First-principles data

TaW₂B (tantalum tungsten boride) (space group Cmcm), (101) slab by PBEsol => work function 4.8 eV
WOI₄ (space group I4/m), (120) slab by r2SCAN => work function 5.7 eV
Rh3Ga7 (space group Im-3m), (211) surface by r2SCAN => work function 4.3 eV
Fe-Rh compound Fe₃Rh (space group I4/mmm), (101) slab by r2SCAN => work function 4.1 eV